DFT results

amorphous InGaZnO_x (In/Ga/Zn molar ratio 3/2/1), O atom (bonded to 3 In; 3.04 Å from the defect) at an O vacancy holding one H (charge -1; as H on metal; the missing O was bonded to 2 In, 1 Ga and 1 Zn; nearest metals Ga at 2.1 Å, In at 2.1 Å, Zn at 2.5 Å, In at 2.5 Å and In at 3.6 Å)
functional: r2SCAN meta-GGA
remark: not checked against measurements; a learned potential made the glass; metals trap two of the electrons, and in HSE06 such forms are almost never as stable as charge +1; includes a lasting rearrangement of the glass; without the cell's charged background, about 0.2 eV higher per unit of positive charge; with the core hole its sign may differ
initial-state O 1s binding-energy shift (relative to its element's mean in the defect-free film): -0.61 eV
initial-state O 1s binding-energy shift (relative to the same atom without the defect): -0.32 eV

amorphous Ga-Zn oxide (Ga:Zn = 1:1), O atom (bonded to 1 Ga and 2 Zn; to 1 Ga and 3 Zn without the defect; 3.24 Å from the defect) at an O vacancy (charge +2; the missing O was bonded to 2 Ga and 1 Zn; nearest metals Zn at 2.5 Å, Ga at 2.9 Å, Ga at 2.9 Å, Zn at 2.9 Å and Ga at 3.1 Å)
functional: r2SCAN meta-GGA
remark: not checked against measurements; a learned potential made the glass; includes a lasting rearrangement of the glass; without the cell's charged background, about 0.2 eV higher per unit of positive charge; with the core hole its sign may differ
initial-state O 1s binding-energy shift (relative to its element's mean in the defect-free film): -0.17 eV
initial-state O 1s binding-energy shift (relative to the same atom without the defect): 0.11 eV